Q: What does DFT-PBEsol give for tungsten trioxide [P4̄2₁m, #113] (-0.75% biaxial strain parallel to (001)) (remark: doubtful: the cell's symmetry or starting geometry may have kept it from a lower structure)?
A: The E_strained − E_unstrained is 4.696 meV/atom and the avg. in-plane stress (+ = tension) is 0.157 GPa.

Task: estimate the DSH result for Cd₃MgS₂Se₂ [R3m, #160] (+2% biaxial strain parallel to (0001)).
Answer: calculated lowest direct bandgap 1.557 eV